First-principles data

Formula  Symmetry  Case  Method  Remark  Result
O_i defect in amorphous In-Ga-Zn oxide, cation ratio In:Ga:Zn = 1:4:1  -  charge 0, as a peroxide ion, with O bonded to Ga at 2.06 Å, In at 2.26 Å, Zn at 2.29 Å, and O bonded to Ga at 1.97 Å, In at 2.17 Å  r²SCAN  a learned potential made the glass  length of the O-O bond 1.468 angstrom; highest local vibrational mode frequency of the defect (harmonic, frozen host) 924 cm⁻¹; ⟨q_Bader⟩ of those O atoms -0.72 e
gaseous HfS  -  name: hafnium monosulfide  ωB97M-V//ωB97X-D3(BJ)  -  Hf 6s weight in the hole orbital created by vertical ionization 73 %; Hf 5d weight in the hole orbital created by vertical ionization 19 %; hole-orbital weight outside the occupied free-atom shells (vertical ionization) 5 %; RMS radius of the vertically ionized orbital 1.9 angstrom
monoclinic ZrO2  P21/c  vacancy of O next to a vacancy of O, charge +1, spin 1/2, on the O site with 4 Zr at a mean 2.21 Å and the O site with 3 Zr at a mean 2.09 Å, about C1 symmetry, nucleus: O with 4 Zr at 2.14 to 2.30 Å, 6.09 Å from the atom with the most spin  HSE06  -  PAW-sphere p spin population of the atom 0.006 electrons
reaction Ru(acac)* + H* → Ru* + Hacac* on Ru(10-11)  -  Hacac: acetylacetone (enol), acac: acetylacetonate  harmonic transition-state theory on optB88-vdW//rev-vdW-DF2  the same calculation in rev-vdW-DF2 missed its lab check on barriers; close to its periodic image, so may depend on the cell's size; the saddle is only one stage's, and another may be higher; DFT didn't follow the whole path  log10 of the forward rate constant in s⁻¹ at 200 °C, per site at unit coverages -3.7; log10 of the forward rate constant in s⁻¹ at 300 °C, per site at unit coverages -0.8; log10 of the forward rate constant in s⁻¹ at 400 °C, per site at unit coverages 1.3; common logarithm of the rate constant of the back reaction in s⁻¹ per site, at 300 °C and unit coverages 6.1
Ta3Br7  Cmce  -  r²SCAN+rVV10//rev-vdW-DF2  not checked against measurements  formation energy from the elements (from solid Ta and Br₂ gas) -1.24 eV atom⁻¹
gas-phase reaction Se(CF3)2 → Se(CF3) + CF3  -  -  ωB97M-V//PBE0-D3(BJ)  -  DH_298 (bond dissociation enthalpy) 263.5 kJ mol⁻¹; reaction Gibbs free energy at 298 K and 1 bar 209 kJ mol⁻¹; reaction Gibbs free energy at 500 K and 1 bar 170 kJ mol⁻¹; reaction Gibbs free energy at 700 K and 1 bar 132 kJ mol⁻¹
(101) face of alpha-cristobalite (SiO2) bearing 4.9 silicon-bonded CH3 groups per square nanometer  -  O atom (in C5H8O2; bonded to H and C; donating an H bond to O) of reacted acetylacetone (enol) (turned into C6H11O2 (with CH3 from the slab, on Si)), θ = 0.61 nm⁻²  r²SCAN ΔSCF on r²SCAN+rVV10 geometries  not checked against measurements; other products may be lower  core-level O 1s binding-energy shift (relative to O bonded to H and C in gaseous Hacac) -0.93 eV; initial-state part of the O 1s shift (relative to O bonded to H and C in gaseous Hacac) -0.35 eV; final-state (screening) part of the O 1s shift (relative to O bonded to H and C in gaseous Hacac) -0.58 eV
heavily doped InP (F-43m) with 3.12% substitution of P by Te ([Te] = 6.1×10²⁰ cm⁻³)  -  without spin-orbit coupling, r2SCAN+rVV10 cell size and shape kept as before doping, periodically spaced neutral dopants  LAK on r²SCAN geometries  the same calculation in HSE06 missed its lab check; the sampled k-points may miss some valleys  εF − εv 2.416 eV; doping-induced increase in optical bandgap 0.889 eV; electron optical effective mass 0.292 mₑ; plasma energy Ep without background dielectric screening 1.70 eV